Simulation summary

1. Ta$_{5}$AgIn$_{4}$ (space group No. 123): DFT (LDA) calculated band-gap energy 0.00 eV
2. SnY$_{4}$S$_{7}$ (space group No. 164), at 0.5 GPa: DFT-HSE06 calculated band-gap energy 2.05 eV
3. Ta$_{2}$V$_{2}$NbCr$_{7}$Mo$_{4}$ (space group No. 121): DFT-PBEsol calculated band-gap energy 0.00 eV
4. LaAu$_{2}$GeSb (space group No. 129): DFT-r2SCAN calculated band-gap energy 0.00 eV
5. BaMg$_{2}$LaNi (space group No. 123): DFT-r2SCAN calculated band-gap energy 0.00 eV
6. TiMo$_{3}$S$_{4}$Se$_{4}$ (space group No. 156): HSE06+D3(BJ) calculated band-gap energy 0.33 eV
7. Mg$_{2}$Cd$_{3}$Se$_{3}$Te$_{2}$ (space group No. 160), -3% biaxial strain in the (10-10) plane: DFT-r2SCAN calculated band-gap energy 0.73 eV
8. Si20H46N2O2Zn2 (space group P-1): DD-PBE0 calculated band-gap energy 5.45 eV
9. CaCoAgSi$_{2}$ (space group No. 119): DFT-PBEsol calculated band-gap energy 0.00 eV
10. Lu$_{4}$Ge$_{3}$ (space group No. 220), at 1.5 GPa: TM calculated band-gap energy 0.00 eV
11. CsNaOsO$_{4}$ (space group No. 82), +2% uniaxial strain along [001], other dimensions held: DFT-HSE06 calculated band-gap energy 2.40 eV
12. MgLa$_{2}$Zn$_{3}$ (space group No. 123), +1.5% shear strain between [110] and [001]: DFT-HSE06 calculated band-gap energy 0.00 eV
13. Ga$_{4}$Al$_{3}$NSb$_{6}$ (space group No. 160): DFT-HSE06 calculated band-gap energy 0.00 eV
14. Cd$_{2}$Mg$_{2}$Se$_{3}$Te (space group No. 156): DFT-HSE06 calculated band-gap energy 1.38 eV
15. K2NiF4-type Ca2SiO4 (space group I4/mmm): TM calculated band-gap energy 4.30 eV
16. UAgCu$_{4}$ (space group No. 216): DFT-HSE06 (remark: not the ground state) calculated band-gap energy 0.00 eV [observed: band gap 0 eV (a metal, no gap)]
17. In$_{6}$AlAs$_{5}$Sb$_{2}$ (space group No. 160), on the lattice of In6AlP5Sb2: GAM calculated band-gap energy 0.00 eV
18. ZrTi2GeO8 (space group Cm): DFT-HSE06 calculated band-gap energy 4.07 eV
19. CrBrI$_{2}$ (space group No. 40): DFT-HSE06 (remark: not the ground state) calculated band-gap energy 1.63 eV
20. trigonal BaSi$_{2}$, -1.6% uniaxial strain along [11-20]: DFT-HSE06 calculated band-gap energy 0.00 eV [observed: unstrained BaSi2 (orthorhombic BaSi2 type, Pnma): band gap 1.3 eV (300 K, indirect)]
21. Ir$_{3}$RuS$_{8}$ (space group No. 148): MS0 calculated band-gap energy 0.00 eV
22. Y$_{3}$Pd$_{3}$CdPb$_{2}$ (space group No. 38): vdW-DF-C09 calculated band-gap energy 0.00 eV
23. Ni2CuSe6 (space group C2/m): PBEsol+DMFT calculated band-gap energy 0.00 eV
24. SrFe$_{2}$O$_{6}$ (space group No. 193), on the lattice of SrRu2O6: r²SCANh calculated band-gap energy 1.24 eV
25. In$_{2}$AlN$_{3}$ (space group No. 8): PBEsol+D3(BJ) calculated band-gap energy 0.58 eV
26. Fe4Al3Ge (space group P4/mmm): DFT-HSE06 calculated band-gap energy 0.00 eV
27. CrCoPt2 (space group P4/mmm): DFT-r2SCAN calculated band-gap energy 0.00 eV
28. TaCo (space group P4/nmm): DFT-HSE06 calculated band-gap energy 0.00 eV
29. Cs3RbSe2 (space group P-4m2): DFT (LDA) calculated band-gap energy 1.48 eV
30. C$_{4}$Cl$_{3}$CoO$_{4}$Pb (space group No. 146), on the lattice of C4Cl3CoO4Sn: M11 calculated band-gap energy 8.34 eV
31. Ba$_{2}$BiH (space group No. 129): GW (G₀W₀@HSE06) calculated band-gap energy 1.47 eV
32. WRu2Co (space group R-3m), on the lattice of WMo2Co: PBEsol+DMFT calculated band-gap energy 0.00 eV